- otherwise unpassivated Si(001)-(2×1), reaction Ge2H5* → GeH2* + GeH3* (decomposition of an adsorbed fragment; the group's GeH3 moves to a surface Si atom that is two bonds from its site, and its Ge atom bonds to a surface Si atom that is three or more bonds from its site) at the two atoms of one dimer (Si-Ge2H5 and Si-H), 2.36 nm² cell: r²SCAN+rVV10 (remark: this method missed its lab check on barriers; other bonds change too; the path was followed in a higher electronic state; the surface rearranged as it relaxed) activation barrier (from the start of the path) 1.48 eV, reverse barrier (from an intermediate) 0.46 eV